## N in place of one Ti atom 4.2 Å below the Al-terminated γ-TiAl(110) surface, indices of the four-atom cell, N relaxes off the site
RPBE on rescaled rev-vdW-DF2 geometries results
remark: the same calculation in rev-vdW-DF2 missed its lab check on pure metals
N-on-Ti defect formation energy E_f (chemical potentials: gas-phase NH3 − 3/2 H2 for N, elemental solid for Ti): 0.89 eV

## Si/Ti-terminated C54-TiSi2(131) with one Ti atom at 0.6 Å depth replaced by As, off-site relaxation of As, indices for a cell with a < b < c
r2SCAN+rVV10 on rescaled rev-vdW-DF2 geometries results
remark: the same calculation in rev-vdW-DF2 missed its lab check on pure metals; metastable, as the impurity lies lower away from the site
As-on-Ti defect formation energy E_f (chemical potentials: gas-phase AsH3 − 3/2 H2 for As, elemental solid for Ti): 1.69 eV
energy change on moving the impurity to this site from an equivalent site 4.6 Å below the surface: -2.04 eV

## substitutional Rh at a top-layer Al site of the Al/Ni-terminated NiAl(110) surface
RPBE on rescaled rev-vdW-DF2 geometries results
remark: the same calculation in rev-vdW-DF2 missed its lab check on pure metals
E_sub (Rh replacing Al, solid Rh and Al as references): 1.22 eV
energy change on moving the impurity to this site from an equivalent site 4.2 Å below the surface: 0.16 eV

## substitutional Sn atom in the top layer of Ir(111)
rev-vdW-DF2 results
remark: this method missed its lab check on pure metals
substitutional defect formation energy with chemical potentials from solid α-Sn and solid Ir: -1.42 eV
energy change on moving the impurity to this site from an equivalent site 4.4 Å below the surface: -2.20 eV

## Cu_Si defect 3.5 Å beneath the Ni-terminated (100) surface of δ-Ni2Si, indices refer to a cell with b < a < c
RPBE on rescaled rev-vdW-DF2 geometries results
remark: the same calculation in rev-vdW-DF2 missed its lab check on pure metals; the clean slab may be magnetic
E_sub (Cu replacing Si, solid Cu and Si as references): 1.63 eV

## one As atom filling a single Al vacancy 4.1 Å beneath the Al/Co-terminated (110) facet of CoAl
rev-vdW-DF2 results
remark: this method missed its lab check on pure metals
As-on-Al defect formation energy E_f (chemical potentials: gas-phase AsH3 − 3/2 H2 for As, elemental solid for Al): 0.51 eV

## one Sn atom filling a single Ni vacancy 0.3 Å beneath the Ni/Si-terminated (111) facet of NiSi, indexed with b < a < c, Sn off-site after relaxation
rev-vdW-DF2 results
remark: this method missed its lab check on pure metals; metastable, as the impurity lies lower away from the site
substitution energy (Sn taken from solid α-Sn, Ni returned to ferromagnetic solid Ni): 0.76 eV

## substitutional N atom in the topmost atomic layer of the stepped Mo(321) surface, N moves off-site on relaxation
RPBE on rescaled rev-vdW-DF2 geometries results
remark: the same calculation in rev-vdW-DF2 missed its lab check on pure metals; metastable, as the impurity lies lower away from the site
N-on-Mo defect formation energy E_f (chemical potentials: gas-phase NH3 − 3/2 H2 for N, elemental solid for Mo): -0.03 eV
energy change on moving the impurity to this site from an equivalent site 4.0 Å below the surface: -2.75 eV

## IrAl(110) slab with one Ni atom substituted at the Ir site 4.4 Å below its Al/Ir-terminated surface
RPBE on rescaled rev-vdW-DF2 geometries results
remark: the same calculation in rev-vdW-DF2 missed its lab check on pure metals
E_sub (Ni replacing Ir, vs. solid Ir and FM solid Ni): 0.73 eV

## S in place of one Si atom 2.7 Å below the Si-terminated IrSi(011) surface, axes b < a < c
BEEF-vdW on rescaled rev-vdW-DF2 geometries results
remark: the same calculation in rev-vdW-DF2 missed its lab check on pure metals
formation energy of substitutional S on the Si site relative to H2S(g) − H2(g) and Si(s): 2.28 eV

## Ge_Al defect in the first atomic plane of the Al-terminated (001) facet of θ-CuAl2
r2SCAN+rVV10 on rescaled rev-vdW-DF2 geometries results
remark: the same calculation in rev-vdW-DF2 missed its lab check on pure metals
E_sub (Ge replacing Al, solid Ge and Al as references): 0.12 eV

## Cu in place of one Al atom in the top plane of the Al(111) surface
r2SCAN+rVV10 on rescaled rev-vdW-DF2 geometries results
remark: the same calculation in rev-vdW-DF2 missed its lab check on pure metals
E_sub (Cu replacing Al, solid Cu and Al as references): 0.01 eV
energy change on moving the impurity to this site from an equivalent site 4.7 Å below the surface: 0.02 eV

## O in place of one Ru atom 1.3 Å below the Al-terminated RuAl(100) surface, O relaxes off the site
RPBE on rescaled rev-vdW-DF2 geometries results
remark: the same calculation in rev-vdW-DF2 missed its lab check on pure metals
formation energy of substitutional O on the Ru site relative to H2O(g) − H2(g) and Ru(s): 0.07 eV
energy change on moving the impurity to this site from an equivalent site 4.3 Å below the surface: -2.53 eV

## Mg_Si defect in the topmost plane of the Si-terminated (10-12) surface of TaSi2
RPBE on rescaled rev-vdW-DF2 geometries results
remark: the same calculation in rev-vdW-DF2 missed its lab check on pure metals
E_sub (Mg replacing Si, solid Mg and Si as references): 1.06 eV
energy change on moving the impurity to this site from an equivalent site 4.2 Å below the surface: -0.50 eV

## N_Al defect in the topmost plane of the Al-terminated (110) surface of Al3Ti, N moves off-site on relaxation
rev-vdW-DF2 results
remark: this method missed its lab check on pure metals
N-on-Al defect formation energy E_f (chemical potentials: gas-phase NH3 − 3/2 H2 for N, elemental solid for Al): 1.10 eV
energy change on moving the impurity to this site from an equivalent site 5.4 Å below the surface: -0.20 eV

## Sn in place of one Rh atom in the top plane of the stepped Rh(211) surface
r2SCAN+rVV10 on rescaled rev-vdW-DF2 geometries results
remark: the same calculation in rev-vdW-DF2 missed its lab check on pure metals; the slab may have a lower magnetic state
substitutional defect formation energy with chemical potentials from solid α-Sn and solid Rh: -2.62 eV
energy change on moving the impurity to this site from an equivalent site 4.5 Å below the surface: -2.14 eV

## Pt in place of one Mo atom 5.0 Å below the Si-terminated tetragonal MoSi2(112) surface
r2SCAN+rVV10 on rescaled rev-vdW-DF2 geometries results
remark: the same calculation in rev-vdW-DF2 missed its lab check on pure metals
E_sub (Pt replacing Mo, solid Pt and Mo as references): 1.57 eV

## substitutional O atom in the top layer of Ru(10-11), O moves off-site on relaxation
rev-vdW-DF2 results
remark: this method missed its lab check on pure metals
formation energy of substitutional O on the Ru site relative to H2O(g) − H2(g) and Ru(s): 0.49 eV
energy change on moving the impurity to this site from an equivalent site 4.4 Å below the surface: -3.29 eV

## substitutional B at a top-layer Al site of the Al/Rh-terminated RhAl(110) surface
BEEF-vdW on rescaled rev-vdW-DF2 geometries results
remark: the same calculation in rev-vdW-DF2 missed its lab check on pure metals
B-on-Al defect formation energy E_f (chemical potentials: gas-phase BH3 − 3/2 H2 for B, elemental solid for Al): 1.69 eV
energy change on moving the impurity to this site from an equivalent site 4.3 Å below the surface: -0.31 eV

## P substituting for one Si atom in the top layer of the Co/Si-terminated CoSi2(110) surface
RPBE on rescaled rev-vdW-DF2 geometries results
remark: the same calculation in rev-vdW-DF2 missed its lab check on pure metals
P-on-Si defect formation energy E_f (chemical potentials: gas-phase PH3 − 3/2 H2 for P, elemental solid for Si): -0.25 eV
energy change on moving the impurity to this site from an equivalent site 3.8 Å below the surface: -0.52 eV

## C in place of one Pd atom 2.3 Å below the Pd(111) surface, C relaxes off the site
RPBE on rescaled rev-vdW-DF2 geometries results
remark: the same calculation in rev-vdW-DF2 missed its lab check on pure metals
substitutional defect formation energy (μ_C from gaseous CH4 minus 2 H2, μ_Pd from bulk solid Pd): 2.41 eV
energy change on moving the impurity to this site from an equivalent site 4.5 Å below the surface: -0.32 eV

## substitutional Rh on the Ti site in amorphous TiSi, averaged over sites
r2SCAN meta-GGA results
remark: not checked against measurements; a learned potential made the glass
formation energy of the substitutional atom, bulk Rh and Ti references: -0.10 eV

## Sb_Si defect in the topmost plane of the Si-terminated (021) surface of ZrSi2, axes c < a < b
r2SCAN+rVV10 on rescaled rev-vdW-DF2 geometries results
remark: the same calculation in rev-vdW-DF2 missed its lab check on pure metals
Sb-on-Si defect formation energy E_f (chemical potentials: gas-phase SbH3 − 3/2 H2 for Sb, elemental solid for Si): -2.26 eV
energy change on moving the impurity to this site from an equivalent site 5.6 Å below the surface: -2.18 eV

## Mo in place of one Co atom in the top plane of the ferromagnetic Co(0001) surface
rev-vdW-DF2 results
remark: this method missed its lab check on pure metals
Mo_Co defect formation energy (μ_Mo from solid Mo, μ_Co from ferromagnetic bulk Co): 0.75 eV
energy change on moving the impurity to this site from an equivalent site 4.0 Å below the surface: 0.15 eV